Calculated properties

## low-density amorphous InGaZnO₄ (5.53 g/cm³), Zn atom (bonded to 4 O; 2.87 Å from the defect) at interstitial H (charge +1; as a hydroxyl; nearest metals Ga at 2.4 Å, In at 2.7 Å, Ga at 2.8 Å, Zn at 2.9 Å and In at 3.5 Å)
LAK on r2SCAN geometries results
remark: such values missed their lab check; a learned potential made the glass
nuclear quadrupole coupling constant C_Q of ⁶⁷Zn: 26.8 MHz